Computed values

Compound	System	Method	Remark	Result
interstitial O near the HfO2/Ge(001) interface	5.9 Å into the amorphous HfO2 from interface 1, the upper (001) face of Ge against HfO2, bonded to 3 Hf + 1 O at charge 0, bonded to 3 Hf at charge -2	HSE06	one site in one model; one charge is only metastable; this method missed its lab check	(0/-1) charge transition level above the Ge VBM 0.74 eV; EC − Et (0/-1, Ge) -0.07 eV; 0/-1 trap level above the valence band edge of amorphous HfO2 2.67 eV; energy from the 0/-1 transition level up to the amorphous HfO2 CBM 2.89 eV
(V_O + 2H) defect near the interface of Al2O3 with the Ge(001) substrate	0.4 Å into amorphous Al2O3 from interface 1, the upper Ge(001) face against Al2O3	r²SCAN	one site in one model; one charge is only metastable; the passivant doesn't stay bonded at the defect; the same calculation in HSE06 missed its lab check	(0/-1) charge transition level above the Ge VBM 1.83 eV; (0/-2) charge transition level above the Ge VBM 1.20 eV